DFT results

Compound; Symmetry; Method; Remark; Result
tetragonal Ta2PtSn3; P4/mmm; DFT-r2SCAN; the magnetic order is undecided; "saturation magnetisation μ_0M_s 0.00 T; abs((N_↑ − N_↓)/(N_↑ + N_↓)) at E_F 0.00 %; FM stabilisation energy against the most favourable competing order -1 meV per magnetic atom"
CuPt2ScO6; P-1; DFT-r2SCAN; the magnetic order is undecided; saturation magnetisation μ_0M_s 0.05 T
Cr3S4; I41/amd; DFT-r2SCAN; -; "saturation magnetisation μ_0M_s 0.93 T; abs((N_↑ − N_↓)/(N_↑ + N_↓)) at E_F 100 %; FM stabilisation energy against the most favourable competing order 46 meV per magnetic atom"
cubic LiBaAcIrO6; F-43m; DFT-r2SCAN; -; saturation magnetisation μ_0M_s 0.00 T
cubic LiBaLaIrO6; F-43m; DFT-r2SCAN; -; saturation magnetisation μ_0M_s 0.00 T
tetragonal LaFe2Si2; I4/mmm; DFT-r2SCAN; -; "saturation magnetisation μ_0M_s 0.00 T; abs((N_↑ − N_↓)/(N_↑ + N_↓)) at E_F 0.00 %; FM stabilisation energy against the most favourable competing order -11.7 meV per magnetic atom"